Mg5Hg2Se3Te4 (R3m); PET-OMat-S+D3(BJ) (machine-learned potential); C44: 11.05 GPa; Poisson's ratio (Voigt–Reuss–Hill average): 0.359; aggregate compressional wave velocity VP: 3.445 km/s; transverse elastic wave velocity in the polycrystal: 1.615 km/s; Debye temperature ΘD from the average sound velocity: 173.3 K
Rb2KNaCu2Sb2 (Pm); HSE; cell volume per atom: 33 A^3/atom
Ag2HgGeS2Te2 (Aem2); GGA-PBEsol; optical transition energy (median): 2.467 eV
Ti2Ru3Ni2Al3 (P4mm); r²SCAN; N(E) within ~0.2 eV of EF: 0.310 states/eV per atom